DFT results

Compound, Symmetry, System, Method, Result
In2AsSb, P-4m2, -, GGA-PBE, bulk modulus 42 GPa
AlInPSb, "Pmm2, no. 25", -, MACE-MPA-0 (machine-learned potential), formation energy -0.23 eV per atom
NiRu₅Ta₂Ti₂, "P4mm, no. 99", -1.2% uniaxial strain along [100], PET-OMat-S (machine-learned potential), "energy relative to the unstrained cell 1.566 meV/atom; uniaxial stress, positive in tension -2.800 GPa"
V₂CoS₂Se₂, "Cm, no. 8", -, PET-OMat-S (machine-learned potential), volume 15.6 Å³ per atom